{"compound": "reaction SiF2I* → SiFI* + F* on Si-terminated ZrSi2(021) (axes c < a < b)", "method": "optB88-vdW//rev-vdW-DF2", "remark": "the same calculation in rev-vdW-DF2 missed its lab check", "E_a from the adsorbed reactant [eV]": 0.98}
{"compound": "the reaction N2* → 2 N* on Mo(110) precovered with 16.9 Si per nm²", "system": "1.12 nm² cell", "method": "optB88-vdW//rev-vdW-DF2", "remark": "the same calculation in rev-vdW-DF2 missed its lab check on clean surfaces' barriers; the barrier may be too high, as the path starts above the reactants' lowest state; a lower path, on which other bonds change too, may exist", "E_a from the adsorbed reactant [eV]": 1.37, "reverse activation barrier from the separately adsorbed products [eV]": 3.05, "apparent activation energy relative to the gas-phase reactant [eV]": 1.20}